Computed values

1. Ir8Al (I4/mmm), (001) surface, 3.8 Å film: r2SCAN meta-GGA average nearest-neighbor distance 2.568 angstrom, vertical distance between the film's topmost and bottommost nuclei 1.954 angstrom, separation of the closest pair of atoms 2.539 angstrom
2. AlAuNb (I4mm): PET-MAD-S 1.6 (machine-learned potential) lowest zone-center optical phonon frequency (negative if imaginary) 99.93 cm-1
3. ordered In0.375Al0.625N (Cm), substitutional lead impurity at the indium site (site 3 of 3), substitution level 1/9: r2SCAN meta-GGA theoretical largest spacing between adjacent energy levels near the Fermi level 1.703 eV, theoretical energy gap between occupied and unoccupied states 0.000 eV
4. Al5CuPtCo (P4mm): r2SCAN+rVV10 N(E) within ~0.2 eV of EF 0.323 states/eV per atom, spin polarization near the Fermi level 10.81 %, maximum local spin moment 0.866 μ_B
5. BaOsF6 (R-3): r2SCAN meta-GGA mean atomic volume 14.3 Å^3/atom
6. Si5CGe4 (I-4), substitutional vanadium impurity at the silicon site (next to 1 C), substitution level 1/15: RS-DDH theoretical largest spacing between adjacent energy levels near the Fermi level 0.769 eV, theoretical energy gap between occupied and unoccupied states 0.769 eV, total spin magnetic moment of the cell 1 μ_B, maximum local spin moment 1.125 μ_B
7. Al2GaIn3P6 (Pm), neutral phosphorus-on-aluminum antisite (site 1 of 2), 24-site supercell, all Δμ = 0 relative to the elemental phases: PET-OMat-S (machine-learned potential) E_form 2.69 eV
8. RbMgCrF6 (P312), Ni substituting for Cr, 1 in 6: r2SCAN meta-GGA a 5.216 angstrom, cell parameter along the c axis 6.111 angstrom, relative change in volume per atom -0.132 %